First-principles data

Q: What does r2SCAN give for interstitial H at the Σ9 (221)[1-10] symmetric tilt grain boundary in CsCl-type RuAl (1.25 solute atoms per nm²) (remark: not checked against measurements)?
A: The segregation energy relative to the equivalent site in bulk RuAl (negative if bound), most stable site is -0.44 eV.